First-principles data

monoclinic Be3ZnSeTe3 (Pm, monoclinic), -2% biaxial strain parallel to (100) by DFT-HSE06 => volume per atom 21.9 Å³ per atom
Au3CoNi2O6 (C2/m) by GAM (remark: not the ground state) => average DOS within approximately ±0.4 eV of the Fermi level 0.496 states/eV per atom, spin polarisation in the vicinity of the Fermi level 51.99 %, maximum spin magnetic moment on a single atom 0.933 μ_B
Sc4Bi2AsTe (Cmmm) by WC => average DOS within approximately ±0.2 eV of the Fermi level 0.396 states/eV per atom
AuC2N3 (Cmcm) by PET-OMAD-S+D3(BJ) (machine-learned potential) => Voigt–Reuss–Hill shear modulus 11.51 GPa, VRH Young's modulus 30.59 GPa, Poisson's ratio (Voigt–Reuss–Hill average) 0.329